Calculated properties

1. CH<sub>3</sub>CH<sub>2</sub>I on the Ru(0001) surface at a trimethylenemethane precoverage of 2.9 nm⁻², 1.02 nm² cell, tmm: trimethylenemethane: rev-vdW-DF2 (remark: this method missed its lab check on clean surfaces) energy of adsorption (negative = exothermic) -0.36 eV
2. gaseous As(OMe), name: methoxoarsenic: binary-encounter-Bethe (BEB) theory on G0W0 levels//ωB97X-D3(BJ) (remark: this method missed its lab check) total electron ionization (EI) cross-section maximum 8.79 Å²
3. the reaction SiH2* → SiH* + H* on Rh(100): harmonic transition-state theory on rev-vdW-DF2 (remark: this method missed its lab check on barriers; no saddle, as the path falls straight to the products; a reactant or product has no intact minimum) log10 of the reverse reaction rate per site in s⁻¹ at unit coverages and 300 °C -1.4
4. hydroxylated (-111) facet of m-HfO<sub>2</sub> bearing 2.3 terminal and 2.3 bridging OH groups plus 2.3 adsorbed H<sub>2</sub>O per nm², Cl atom (bonded to Hf; accepting 2 H bonds from O) of intact adsorbed HfCl4, coverage = 0.76/nm2: HSE06 ΔSCF on r²SCAN+rVV10 geometries (remark: its lab check passed, but had no case like this; a bond of the surface opens) Cl 2p3/2 core-level binding energy (CLBE, from the surface's pre-adsorption vacuum level, aligned to one measured peak) 203.60 eV
5. amorphous Ga-Zn mixed oxide with a molar Ga-to-Zn ratio of 2:1, Ga atom (neighbours O at 1.83, 1.85 and 1.95 Å; H at 1.52 Å; nearest metal Ga at 2.72 Å; 1.52 Å from the defect) at an O vacancy holding two H (charge 0; as two H on metals; the missing O was bonded to 3 Ga; nearest metals Ga at 1.8 Å, Ga at 2.1 Å, Ga at 2.2 Å, Zn at 3.4 Å and Ga at 3.5 Å): HSE06 on r²SCAN geometries (remark: such values missed their lab check; a learned potential made the glass) ⁷¹Ga quadrupole coupling C_Q (eQV_zz/h) -35.0 MHz, quadrupole asymmetry parameter η 0.84
6. amorphous In-Zn oxide (In:Zn = 1:2), O atom (bonded to 3 In and 1 Zn; 2.23 Å from the defect) at interstitial H (charge -1; as a hydroxyl; nearest metals Zn at 2.5 Å, Zn at 2.5 Å, In at 2.7 Å, In at 2.9 Å and Zn at 3.0 Å): r²SCAN (remark: not checked against measurements; a learned potential made the glass; it may ionize in a larger cell; metals trap two of the electrons, and in HSE06 such forms are almost never as stable as charge +1; includes a lasting rearrangement of the glass; without the cell's charged background, about 0.2 eV higher per unit of positive charge; with the core hole its sign may differ) O 1s binding energy shift without final-state effects, relative to the O average in the defect-free film 0.16 eV, O 1s BE shift (initial state only, same atom, defective minus pristine) -0.08 eV
7. reaction Al(acac)(CH3)2* → Al(CH3)2* + acac* on Al/Cu-terminated θ-CuAl2(101), acac: acetylacetonate: rev-vdW-DF2 (remark: the barrier may be far too high, as the path may not begin at the reactant's lowest pose; DFT didn't follow the whole path) length of the breaking Al-O bond in the transition state 1.81 Å, abs(ν<sub>imag</sub>) at the TS, rigid slab 66 cm⁻¹, net adsorbate charge at the transition state from Bader analysis -1.35 e, ZPE difference between transition state and initial state -0.03 eV
8. amorphous In-Zn mixed oxide with a molar In-to-Zn ratio of 2:1, In atom (bonded to 5 O; 2.99 Å from the defect) at interstitial H (charge +1; as a hydroxyl; nearest metals Zn at 2.3 Å, In at 2.6 Å, In at 2.7 Å, In at 2.8 Å and In at 3.0 Å): LAK on r²SCAN geometries (remark: such values missed their lab check, which had only other elements; a learned potential made the glass) nuclear quadrupole interaction constant C_Q(¹¹⁵In) -154 MHz
9. 2H-MoS<sub>2</sub>, point defect Au<sub>Mo</sub>: HSE06 300 K emission peak width (FWHM) for capture of a VBM hole by the -1 charge state 0.17 eV
10. amorphous oxide with a metal composition of In:Ga:Zn = 2:1:2, In atom (with a share of the trapped electrons; neighbours O at 2.17, 2.20 and 2.42 Å; nearest metal Ga at 3.08 Å; 2.93 Å from the defect) at interstitial H (charge -1; as a hydroxyl; nearest metals In at 2.6 Å, In at 2.6 Å, Zn at 2.8 Å, In at 2.9 Å and Zn at 3.1 Å): r²SCAN ΔSCF (remark: not checked against measurements; a learned potential made the glass; it may ionize in a larger cell; metals trap two of the electrons, and in HSE06 such forms are almost never as stable as charge +1; without the cell's charged background, about 0.2 eV higher per unit of positive charge) In 3d core-level binding energy shift relative to the In average in the defect-free film -0.69 eV
11. clean AlN(10-10) surface, reaction PH3(g) → PH2* + H* (dissociative adsorption; PH2 goes to the Al atom and H to the N atom) at two bonded surface atoms (bare Al and bare N), simulation cell of area 1.23 nm²: HSE06-D3(BJ)//r²SCAN+rVV10 (remark: r2SCAN+rVV10 missed its lab check on barriers) transition-state energy above the adsorbed reactants 0.87 eV, energy of the transition state with respect to the infinitely separated reactants -0.41 eV, reverse barrier 2.26 eV
12. hydroxylated (0001) surface of hexagonal La<sub>2</sub>O<sub>3</sub> with 10.0 OH groups per square nanometer, band of the O-H stretch of hydrogen-bonded OH bonded to two La (one mode per cell) at the reacting site before the step O-H* + HfCl4 → O-HfCl3* + HCl, simulation cell of 1.2 nm²: r²SCAN+rVV10 (remark: such values missed their lab check in r2SCAN+rVV10; one of several forms of this termination) ω<sub>harm</sub> 3675 cm⁻¹, harmonic band position after H → D exchange 2674 cm⁻¹
13. initially bare Si(111), with adatoms and rest atoms (2×2), after adsorbing 7.8 Cl per nm², removal of one surface atom as SiCl4(g), 1.53 nm² cell: HSE06//r²SCAN+rVV10 (remark: not checked against measurements; a rebuilt layer, which a real surface needn't reach; an upper bound) ΔE<sub>rem</sub> (minimum over sites found, any ligands supplied by the surface) 3.11 eV
14. α-quartz O<sub>2</sub>Si [P3<sub>2</sub>21, #154], (As<sub>Si</sub> + Sn<sub>Si</sub>) complex, charge 0, spin 1/2, about C1 symmetry, nucleus: Si with 4 O at 1.60 to 1.63 Å, 3.18 Å from the atom with the most spin: r²SCAN on HSE06 geometries (remark: this charge is never the stable one; the isotropic part lacks core polarization) isotropic hyperfine constant a(²⁹Si) -5.80 MHz, anisotropic ²⁹Si hyperfine constant b (A∥ = a + 2b) -2.18 MHz
15. first transition state of the Si-N bond-breaking wet-etch reaction of Si(NH<sub>2</sub>)<sub>2</sub>(OH)-N(SiH<sub>3</sub>)<sub>2</sub> (SiN_x cluster model) with aqueous H<sub>2</sub>F<sub>3</sub>⁻, 3 further explicit waters, etchant at 1 mol/L, associative path; at this point: Si-F forms and H transfer: ωB97M-V/SMD//B3LYP-D4 Wiberg index of the scissile Si–N bond to the leaving group 0.74, IAO charge on the central Si atom 1.78 e, leaving-nitrogen IAO charge -1.33 e, Wiberg bond index of the forming Si–F bond 0.16
16. 4H-CSi, C-site F adjacent to Si-site vanadium, 4H polytype, charge +2, spin 1, on the hexagonal site of C and the quasi-cubic site of Si, about C1 symmetry, nucleus: Si with 4 C at 1.87 to 1.90 Å, 3.14 Å from the atom with the most spin, mean of 2 alike: PBEsol on HSE06 geometries (remark: the isotropic part lacks core polarization) isotropic hyperfine constant a(²⁹Si) -19.3 MHz, anisotropic ²⁹Si hyperfine constant b (A∥ = a + 2b) -1.27 MHz
17. orthorhombic MoN [Pnma, #62], interstitial P diffusion, kick-out configuration with P in place of N at the energy minimum, transport along the fastest axis [001], 1 bar P2 atmosphere, hypothetical dilute solution with no compound forming: RPBE + harmonic transition-state theory on rescaled r²SCAN geometries and vibrations (remark: not checked against measurements; the defect's cell may have distorted, which slightly raises its energy; the small cell strains the interstitial, raising its energy; the small cell strains the saddle, raising its energy; one saddle of the network is mostly a move of host atoms, with an assumed prefactor; a lower path may have been missed; reaching this path from the most stable site may cost more) base-10 logarithm of the permeability in atoms per meter per second at 100 °C -74.8, base-10 logarithm of the permeability in atoms per meter per second at 400 °C -33.7, base-10 logarithm of the permeability in atoms per meter per second at 800 °C -14.7
18. an adatom of Ti on free-standing monolayer WSe2 (2H) under 4% biaxial tension: r²SCAN+rVV10 + spin-orbit coupling (remark: such values missed their lab check) (+2/+1) CTL above the VBM -0.36 eV, (+2/+1) CTL below the CBM 1.32 eV, absolute (+2/+1) transition level (vacuum level = 0) -5.62 eV
19. hexagonal NV [P-6m2, #187], Mn impurity, element-rich limits at μ<sub>i</sub> = μ<sub>i</sub>(pure element) or where a vacancy formation energy reaches zero, other compounds neglected: optB86b-vdW on r²SCAN geometries (remark: not checked against measurements; this route is in doubt) equilibrium E<sub>a</sub> for interstitial diffusion from the ground-state site, V-rich 7.34 eV, equilibrium E<sub>a</sub> for interstitial diffusion from the ground-state site, N-rich 10.07 eV
20. α-Al2O3 [R-3c], As on O's site, net spin 0 μB at charge +3 and 1 μB at charge +2, in a metastable form at charge +2: r²SCAN (remark: it has rearranged away from the named sites; one charge is never the lowest (negative U); such values missed their lab check) reorganisation energy λ for q = +3, starting at the q = +2 equilibrium geometry 1.87 eV, Huang–Rhys factor S for relaxation in charge state +3 from the geometry of charge state +2 50, 1D effective phonon energy ħΩ, charge +3, +3/+2 CCD 32 meV, reorganisation energy λ for q = +2, starting at the q = +3 equilibrium geometry 1.81 eV, Huang–Rhys factor S for relaxation in charge state +2 from the geometry of charge state +3 54, 1D effective phonon energy ħΩ, charge +2, +3/+2 CCD 28 meV
21. tetragonal Al<sub>3</sub>Ti [I4/mmm, #139], interstitial P diffusion, P replacing Al by kick-out, maximum-energy transition state for long-range migration in all three dimensions, coordination of P: 5 Al + 2 Ti, host Al shifted off lattice sites: r²SCAN (remark: rough, from a coarse k-mesh) relaxation volume 23.3 Å^3
22. gas-phase ion-pair formation e⁻ + HfF(NMe2) → HfF⁻ + NMe2⁺ (rearranged) + e⁻: PBE0-D3(BJ)//ωB97X-D3(BJ) (remark: not checked against measurements) thermochemical onset at 0 K 9.49 eV
23. F on O's site in amorphous Ga-Zn oxide (Ga:Zn = 5:1), mean over 11 sites with 3 Ga around the replaced O: HSE06 (remark: a learned potential made the glass; not checked against measurements) (+1/−1) CTL below the CBM -0.04 eV
24. Si_2Ge≡Ge• dangling bond with added F, near the SiO<sub>2</sub>/relaxed Si<sub>0.75</sub>Ge<sub>0.25</sub>(001) interface, 0.9 Å from interface 1 on the Si<sub>0.75</sub>Ge<sub>0.25</sub> side: TASK (remark: one site in one model; shallow levels aren't counted; a lower structure may be missing) q (E<sub>VBM</sub> ≤ E<sub>F</sub> ≤ E<sub>CBM</sub>, Si<sub>0.75</sub>Ge<sub>0.25</sub>) 0.00 e
25. hexagonal AlCV<sub>2</sub> [P6<sub>3</sub>/mmc, #194], interstitial Ti diffusion: RPBE on r²SCAN geometries (remark: not checked against measurements) migration energy in the (001) plane 1.20 eV, upper limit on the migration energy for diffusion in all three dimensions 3.86 eV, transition-state solution energy of Ti, highest saddle, vs. elemental bulk Ti 4.69 eV, energy of the true interstitial relative to the lowest-energy configuration, in which it occupies a host site 0.71 eV, migration barrier for purely interstitial diffusion, without occupying a host lattice site 0.72 eV
26. [TeO<sub>2</sub>(C<sub>2</sub>H<sub>4</sub>NO<sub>2</sub>)(OH)<sub>3</sub>]2− in water, octahedral, singlet, ligand bound by 1 amine N; ligand, in any protonation state: glycinate: B3LYP-D4/C-PCM with no outer waters r(Te–N_amine) 2.360 Å, shortest Te=O bond length 1.864 Å, r<sub>max</sub>(Te=O) 1.874 Å, shortest tellurium–hydroxide bond length 2.000 Å, length of the longest tellurium–hydroxide bond 2.030 Å
27. zinc blende Si<sub>0.5</sub>Ge<sub>0.5</sub>, (B<sub>Si</sub> + V<sub>Si</sub>) complex, an ordered alloy, charge 0, Cs symmetry, atom: the defect's B, with 4 Ge as neighbours: r²SCAN (remark: the cell may be too small; may depend on the cell's size and k-points) on-site IFC along the stiffest principal axis (rest of the lattice fixed) 12.2 eV/Å², on-site force constant along the intermediate principal axis (all other atoms fixed) 11.6 eV/Å², on-site force constant along the softest direction (all other atoms fixed) 8.87 eV/Å²
28. gaseous AlMe3(OMe2), name: (dimethyl ether)trimethylaluminium: binary-encounter-Bethe (BEB) theory on G0W0 levels//ωB97X-D3(BJ) (remark: not checked against measurements) Maxwellian EII rate coefficient at kT_e = 2 eV 5.8e-16 m³/s, Maxwellian EII rate coefficient at kT_e = 3 eV 4.6e-15 m³/s, Maxwellian EII rate coefficient at kT_e = 5 eV 2.9e-14 m³/s, Maxwellian EII rate coefficient at kT_e = 10 eV 1.5e-13 m³/s
29. acetic acid adsorbed on GaN(10-10), with one NH2 on each top Ga and one H on each top N, coverage 1.01 per nm², reacted: split into C2H3O2 (unbound) and H (on N), 1 O-H bond opened: HSE06-D3//r²SCAN+rVV10 (remark: not checked against measurements; other products may be lower) reaction energy for chemisorption from the gas, with reaction at the surface (negative = exothermic) -1.25 eV
30. baddeleyite (O<sub>2</sub>Zr), (C<sub>O</sub> + Ti<sub>Zr</sub>) complex, charge +1, spin 1/2, on the O site with 3 Zr at a mean 2.09 Å, about C1 symmetry, nucleus: O with 1 C at 1.37 Å, 1 Ti at 2.06 Å and 2 Zr at 2.38 to 2.61 Å, 1.37 Å from the atom with the most spin: r²SCAN on HSE06 geometries (remark: this charge is never the stable one) oxygen-17 quadrupole coupling constant (QCC) -6.64 MHz, N↑ − N↓ in the atom's Voronoi cell 0.112 electrons
31. aqueous-phase reaction of HF with Si(OH)<sub>3</sub>-SiH<sub>2</sub>F (Si cluster model) that breaks the Si-Si bond, explicit solvation by 3 further H2O, 1 mol dm⁻³ etchant, by an associative mechanism: r²SCAN-D4/SMD//B3LYP-D4 (remark: this method missed its lab check) product-complex free energy at 25 °C, referenced to the free reactants -119.2 kJ mol⁻¹
32. layered hexagonal (held flat) Zn0.67Mg0.33O with La on 4.17% of the cation sites and compensating vacancies on 2.08% of the cation sites, stress-free, one quasi-random Zn29Mg16La2O48 cell: LDA (remark: not checked against measurements) energy above the wurtzite phase 40.5 meV per formula unit